{"compound": "cubic niobium", "space_group": "#229", "system": "Be interstitial migration", "method": "PBEsol on r2SCAN geometries", "remark": "the same calculation in r2SCAN missed its lab check", "E_saddle,max − E_sub [eV]": 1.84}